Simulation summary

1. monoclinic Sm(SO4)(OH) [P21/c]: DFT-r2SCAN quadrupole coupling size (S) 2.80 MHz, highest NQR line (S) 1.46 MHz
2. ZrMo2O8 [Pmn21]: r²SCAN shifted to the HSE06 gap refractive index at 589 nm (along a) 1.96, refractive index at 589 nm (along b) 1.98, refractive index at 589 nm (along c) 1.98